First-principles data

At the r2SCAN meta-GGA level, an O atom (bonded to 3 In and 1 Zn; 2.99 Å from the defect) at an O vacancy with one H 2.7 Å away (charge -1; as H on metal; the missing O was bonded to 3 In; the metals nearest to the vacant site are Ga at 1.6 Å, In at 2.1 Å, In at 2.1 Å, In at 2.2 Å and In at 3.9 Å) in a-InGaZnO (In:Ga:Zn = 10:1:1) (remark: not checked against measurements; a learned potential made the glass; it may ionize in a larger cell; metals trap two of the electrons, and in HSE06 such forms are almost never as stable as charge +1; without the cell's charged background, about 0.2 eV higher per unit of positive charge; with the core hole its sign may differ) shows an initial-state chemical shift of the O 1s binding energy from its mean in the defect-free film of 0.11 eV and an O 1s BE shift (initial state only, same atom, defective minus pristine) of 0.11 eV.